Computed values

## P6_3mc InN with a substitutional Se_N concentration of 8.9×10²⁰ cm⁻³ (2.78% of N sites), periodically repeated neutral dopants, lattice constants fixed at the undoped r2SCAN values, no SOC
HSE06 on r2SCAN geometries results
remark: not checked against measurements
host-core-aligned shift of the valence band maximum (VBM) with doping: -0.038 eV
spectral weight PKm(k) of the valence band edge state: 97 %
Se share of the VB edge: 1.6 %
energy shift of the bottom of the conduction band on doping, with the cores of the host atoms lined up: -0.081 eV
conduction-band-edge spectral weight after doping: 98 %
Se-projected weight of the conduction-band edge: 0.9 %

## uncovered (111) face of copper, surface Cu atom (bonded to 9 Cu, and to C and W of the adsorbate; 0.2 Å above the adsorbate-free surface's top heavy atom; one of 2 alike) beside the adsorbed product of the step W(CO)5* → W(CO)4* + CO* (earlier: W(CO)6 dissociates at its bond to CO), areal coverage of 1.14 per square nanometer
PBEsol ΔSCF on r2SCAN+rVV10 geometries results
remark: its lab check passed, but had no case like this; the product may have lower forms
Cu 2p3/2 BE (vs. EF, one-point calibration to experiment): 932.60 eV
binding energy offset of the copper 2p3/2 photoemission peak from the substrate's own peak: -0.21 eV

## monoclinic ZrO2 (P2_1/c), Ta_{Zr}–Si_{Zr} complex, charge 0, spin 1/2, about C1 symmetry, nucleus: O with 1 Si at 1.67 Å and 2 Zr at 2.12 to 2.20 Å, 1.67 Å from the atom with the most spin
PBEsol on HSE06 geometries results
remark: this charge is never the stable one
Fermi contact hyperfine coupling a_iso of ¹⁷O: -44.9 MHz
¹⁷O dipolar hyperfine coupling T (A∥ = a_iso + 2T): -8.69 MHz
nuclear quadrupole coupling constant of ¹⁷O: -2.63 MHz
net unpaired spin inside the atomic Voronoi polyhedron: 0.055 electrons

## Si (Fd-3m), interstitial Ga at the 90° Shockley partial, Burgers vector 1/6⟨112⟩, line along ⟨110⟩, glide plane (111), core structure: glide set, with the single-period reconstruction, one defect per 15.4 Å of line
r2SCAN results
remark: this method missed its lab check; the clean core has a lower form, which was corrected for
defect–dislocation binding energy at midgap EF, q = 0 at the core and q = +1 in the bulk, positive for attraction: 1.02 eV
segregation energy to the dislocation for charge state +1, sign chosen so that positive means attraction: 0.90 eV

## Se-doped AlN (P63mc, 2.78% of N sites substituted, 1.3×10²¹ cm⁻³), periodic array of neutral dopants, at the undoped r2SCAN lattice, a competing form, site symmetry 3m
r2SCAN results
remark: not checked against measurements
energy relative to the preferred form with site symmetry m: 0.52 eV
mean Se nearest-neighbour bond length: 2.299 Å
shortest distance from Se to an atom in its first coordination shell: 2.290 Å
largest distance from Se to a nearest neighbor: 2.327 Å
deviation of the selenium position from the ideal site: 0.03 Å
net magnetic moment per dopant: 0.94 Bohr magnetons

## breaking of the Ge-O bond by H3PO4(aq) in germanium silicate modeled as the cluster GeF3-OSi(OH)3, explicit solvation by 3 further H2O, 1 mol dm⁻³ etchant, by an associative mechanism
ωB97M-V/SMD//B3LYP-D4 results
remark: this method missed its lab check; the change with temperature is unreliable
effective activation Gibbs energy at 80 °C (maximum rise above the lowest preceding minimum, reactants included): 55.3 kJ/mol
per-bond log10 TST rate (rate in s⁻¹) for 1 M etchant at T = 80 °C: 4.7
effective activation Gibbs energy at 160 °C (maximum rise above the lowest preceding minimum, reactants included): 56.8 kJ/mol
per-bond log10 TST rate (rate in s⁻¹) for 1 M etchant at T = 160 °C: 6.1

## Hf at the coincidence interface of Mo(110) with Ru(0001), one solute atom per 1.05 nm², matched at 15:16 surface cells, rotated by 24.7°, Ru strained by 3% and 0.9%
RPBE results
remark: the same calculation in r2SCAN missed its lab check; an idealized interface, with no sites tried inside the Ru
Rice-Wang strengthening energy per solute atom (positive = strengthening, negative = embrittling), solute remaining on the Mo surface: -0.33 eV

## O vacancy near the SiO2 interface on the polar faces of 4H-SiC (model 3), 0.6 Å into the amorphous SiO2 from interface 2, the C face, (000-1), of 4H-SiC against SiO2, at a site bonded to 1 C + 1 Si, Fermi level at the VBM of 4H-SiC, against O2 molecules
HSE06 results
remark: one site in one model; not checked against measurements
formation energy, charge state +1: 3.69 eV

## HfN (Fm-3m), free-standing 0.45 nm thick (100) film, 2-layer slab at 300 K, current in the [011] direction
PBEsol + non-self-consistent spin-orbit coupling on rescaled r2SCAN geometries results
remark: not checked against measurements
G_ball/W: 7.75 G₀/nm
specific ballistic conductance Gb/A: 1.34 ×10¹⁵ S/m²
Sharvin conductance per unit area relative to the bulk value: 1.17
ratio of electrical conductivity to that of the bulk for a common constant relaxation time: 0.851

## Os (P6_3/mmc), dissolved Mn
r2SCAN results
remark: this method missed its lab check on differences between solutes
equilibrium activation enthalpy of vacancy-assisted diffusion, with its most stable site as the zero of energy: 6.15 eV

## CH2N(ads) → CH2(ads) + N(ads) on the Pt(111) surface
r2SCAN+rVV10//rev-vdW-DF2 results
remark: not checked against measurements
reaction energy at infinite separation of the adsorbed species: 0.25 eV

## NiSi2 (Fm-3m), O migration by the interstitial mechanism, under 1 bar of O2, as if the solution stayed dilute and no compound formed
PBEsol + harmonic transition-state theory on rescaled r2SCAN geometries and vibrations results
remark: not checked against measurements; beyond the dilute limit, so only a formal value
log10 permeability in atoms/(m·s) at 100 °C: 21.3
log10 permeability in atoms/(m·s) at 400 °C: 19.9
log10 permeability in atoms/(m·s) at 800 °C: 19.4

## elementary step CCCH(O)O* + * → HCOO* + C2* on Ir(100)
r2SCAN+rVV10//rev-vdW-DF2 results
remark: the same calculation in rev-vdW-DF2 missed its lab check
barrier height from the adsorbed reactant to the transition state: 0.41 eV

## uncovered (110) face of molybdenum, band of the symmetric C-H stretch of CH3 bonded to three Mo (one mode per cell) at the reacting site after the step NMe2* → NMe* + CH3* (earlier: NMe2 is adsorbed alone), cell covering 1.1 square nanometres
PBEsol results
remark: not checked against measurements; the product may have lower forms
infrared band strength per cell for out-of-plane polarisation: 0.6 km/mol

## amorphous Ga-Zn-O with Ga:Zn = 1:1, O atom (neighbours Ga at 1.82 Å (which has 4 O), Ga at 1.83 Å (4 O), Zn at 2.05 Å (3 O); 2.93 Å from the defect) at an O vacancy holding two H (charge 0; as two H on metals; the missing O was bonded to 2 Ga and 1 Zn; nearest metals Ga at 1.7 Å, Ga at 2.0 Å, Zn at 2.4 Å, Zn at 3.0 Å and Zn at 3.3 Å)
r2SCAN results
remark: not checked against measurements; a learned potential made the glass; with the core hole its sign may differ
O 1s binding energy shift in the initial-state approximation, relative to the O mean in the pristine film: 0.17 eV
initial-state contribution to the O 1s binding energy shift, referenced to the same atom with no defect present: 1.00 eV

## monoclinic HfO2 (P2_1/c), Cu_{i}–Sn_{Hf} complex, charge state -1
r2SCAN results
O Bader charge averaged over 3 atoms located 2.1 Å from the center of the defect: -1.30 e
QTAIM charge of a single O atom 2.5 Å away from the defect centre: -1.33 e
O Bader charge averaged over 2 atoms located 2.9 Å from the center of the defect: -1.30 e
QTAIM charge of a single Hf atom 3.0 Å away from the defect centre: 2.64 e
O Bader charge averaged over 2 atoms located 3.1 Å from the center of the defect: -1.33 e
QTAIM charge of a single Hf atom 3.2 Å away from the defect centre: 2.63 e

## interstitial Be in fluorinated silica glass (SiOF) containing 7% F, net charge +1, Fermi energy at midgap, cell average over ground-state sites
r2SCAN results
remark: not checked against measurements; the glass is a bond-switching model
solution energy relative to bulk Be: 1.77 eV
insertion energy relative to an isolated Be atom: -2.02 eV

## ordered Hf0.5Zr0.5O2 (Pc), N_{O}–F_{O} complex, polar orthorhombic phase, Hf and Zr in alternate (001) planes, charge +1, spin 1/2, on the O site with 1 Hf and 2 Zr at a mean 2.11 Å and the O site with 2 Hf and 1 Zr at a mean 2.11 Å, about C1 symmetry, nucleus: Hf with 5 O at 2.04 to 2.20 Å, 1 N at 2.17 Å and 1 F at 2.31 Å, 2.17 Å from the atom with the most spin
r2SCAN on HSE06 geometries results
remark: this charge is never the stable one; the isotropic part lacks core polarization
isotropic component of the ¹⁷⁷Hf hyperfine tensor: -19.5 MHz
axial part (A∥ − A_iso)/2 of the ¹⁷⁷Hf hyperfine tensor: -0.79 MHz

## one V atom adsorbed on bare β-Mo2N-type tetragonal W2N(001)
RPBE results
remark: the same calculation in r2SCAN+rVV10 missed its lab check on barriers; the adatom is metastable, as it's lower once it enters or rearranges the surface; it may sink or react before it hops; functionals disagree on its spin; the surface is metastable, as it has a lower form
lowest hopping diffusion barrier: 0.707 eV

## Y-substituted wurtzite ZnO (cation-site fraction 4.17%) with compensating cation vacancies (cation-site fraction 2.08%), stress-free, Zn45Y2O48 SQS supercell, one configuration, monodomain
r2SCAN+rVV10 results
remark: this method missed its lab check
d33 piezoelectric coefficient: 12.9 pm/V
d31 piezoelectric coefficient: -6.1 pm/V
d15 piezoelectric coefficient: -13.0 pm/V
d33,f (clamped film, along c): 6.74 pm/V

## V_O defect in the interface region of HfO2 on GaN(0001), 0.8 Å into the amorphous HfO2 from interface 1, the Ga face, (0001), of GaN against HfO2, at a site bonded to 1 Ga + 2 Hf, Fermi level at the VBM of GaN, against O2 molecules
HISS results
remark: one site in one model; not checked against measurements
formation energy, charge state -1: 10.16 eV
formation energy, charge state -2: 14.97 eV

## amorphous In-Zn oxide (In:Zn = 2:1), In atom (bonded to 6 O at 2.07 to 2.27 Å), defect-free, quenched sample 5
r2SCAN with semicore states results
remark: such values missed their lab check, which had only other elements; a learned potential made the glass
¹¹⁵In NMR quadrupolar coupling parameter C_Q: -232 MHz

## cubic TiSrO3 (Pm-3m), Re_{Sr} defect
r2SCAN results
remark: this charge state isn't settled
Q_Bader(Re), q = +2: 2.16 e

## amorphous In-Ga-Zn oxide (In:Ga:Zn = 3:2:1), O atom (bonded to 2 In, 1 Ga and 1 Zn at 1.83 to 2.29 Å), defect-free, quenched sample 5
r2SCAN with semicore states results
remark: such values missed their lab check; a learned potential made the glass
¹⁷O quadrupole coupling C_Q (eQV_zz/h): -3.88 MHz